Calculations on L12 MgAg$_{3}$ with r2SCAN+SOC (remark: not checked against measurements) yield an areal ballistic conductance for transport normal to the (001) plane of 0.830 ×10¹⁵ S/m², an areal ballistic conductance for transport normal to the (110) plane of 0.895 ×10¹⁵ S/m², an areal ballistic conductance for transport normal to the (111) plane of 0.876 ×10¹⁵ S/m² and a ⟨G/A⟩ in the ballistic limit, averaged over all plane normals of 0.868 ×10¹⁵ S/m².
With r²SCAN, we obtain for CaZnGe [P63/mmc] (r2SCAN structure) an areal ballistic conductance for transport normal to the (0001) plane of 0.0504 ×10¹⁵ S/m², an areal ballistic conductance for transport normal to the (10$\bar{1}$0) plane of 0.0505 ×10¹⁵ S/m², an areal ballistic conductance for transport normal to the (11$\bar{2}$0) plane of 0.0507 ×10¹⁵ S/m² and an areal ballistic conductance for transport normal to the (10$\bar{1}$1) plane of 0.0516 ×10¹⁵ S/m².
With GGA-PBEsol, we obtain for orthorhombic LiSr$_{2}$Ge$_{3}$ [Fddd, no. 70] (structure optimized with r2SCAN, axes chosen so that c > b > a) an areal ballistic conductance for transport normal to the (001) plane of 0.0541 ×10¹⁵ S/m², an areal ballistic conductance for transport normal to the (100) plane of 0.0618 ×10¹⁵ S/m², an areal ballistic conductance for transport normal to the (010) plane of 0.0795 ×10¹⁵ S/m², an areal ballistic conductance for transport normal to the (110) plane of 0.0677 ×10¹⁵ S/m², an areal ballistic conductance for transport normal to the (101) plane of 0.0618 ×10¹⁵ S/m² and an areal ballistic conductance for transport normal to the (011) plane of 0.0725 ×10¹⁵ S/m².
Calculations on hexagonal LaPdSb [P6$_{3}$/mmc, no. 194] (after r2SCAN structural relaxation) with r2SCAN+SOC (remark: without dispersion, so weakly bound layers or chains may lie too far apart) yield an areal ballistic conductance for transport normal to the (0001) plane of 0.0292 ×10¹⁵ S/m², an areal ballistic conductance for transport normal to the (10$\bar{1}$0) plane of 0.0584 ×10¹⁵ S/m², an areal ballistic conductance for transport normal to the (11$\bar{2}$0) plane of 0.0584 ×10¹⁵ S/m² and an areal ballistic conductance for transport normal to the (10$\bar{1}$1) plane of 0.0543 ×10¹⁵ S/m².
With GGA-PBEsol, we obtain for beta-MoGe2 [I4/mmm] (r2SCAN structure) an areal ballistic conductance for transport normal to the (001) plane of 0.230 ×10¹⁵ S/m², an areal ballistic conductance for transport normal to the (100) plane of 0.154 ×10¹⁵ S/m², an areal ballistic conductance for transport normal to the (110) plane of 0.150 ×10¹⁵ S/m², an areal ballistic conductance for transport normal to the (101) plane of 0.183 ×10¹⁵ S/m² and an areal ballistic conductance for transport normal to the (111) plane of 0.169 ×10¹⁵ S/m².
Calculations on cubic Y$_{3}$Ni$_{6}$Al$_{2}$ [Im$\bar{3}$m, no. 229] (after r2SCAN structural relaxation) with LAK yield an areal ballistic conductance for transport normal to the (001) plane of 0.266 ×10¹⁵ S/m², an areal ballistic conductance for transport normal to the (110) plane of 0.270 ×10¹⁵ S/m² and an areal ballistic conductance for transport normal to the (111) plane of 0.271 ×10¹⁵ S/m².
With HSE, we obtain for orthorhombic ZrCuSi [Pnma, no. 62] (r2SCAN-relaxed structure, b < a < c) an areal ballistic conductance for transport normal to the (001) plane of 0.315 ×10¹⁵ S/m², an areal ballistic conductance for transport normal to the (100) plane of 0.456 ×10¹⁵ S/m², an areal ballistic conductance for transport normal to the (010) plane of 0.342 ×10¹⁵ S/m², an areal ballistic conductance for transport normal to the (110) plane of 0.363 ×10¹⁵ S/m², an areal ballistic conductance for transport normal to the (101) plane of 0.419 ×10¹⁵ S/m² and an areal ballistic conductance for transport normal to the (011) plane of 0.341 ×10¹⁵ S/m².
With GGA-PBEsol, we obtain for orthorhombic BaIrIn$_{2}$ [Cmcm, no. 63] (relaxed using the r2SCAN functional, a the shortest axis and b the longest) an areal ballistic conductance for transport normal to the (001) plane of 0.378 ×10¹⁵ S/m², an areal ballistic conductance for transport normal to the (100) plane of 0.427 ×10¹⁵ S/m², an areal ballistic conductance for transport normal to the (010) plane of 0.262 ×10¹⁵ S/m², an areal ballistic conductance for transport normal to the (110) plane of 0.413 ×10¹⁵ S/m², an areal ballistic conductance for transport normal to the (101) plane of 0.416 ×10¹⁵ S/m² and an areal ballistic conductance for transport normal to the (011) plane of 0.365 ×10¹⁵ S/m².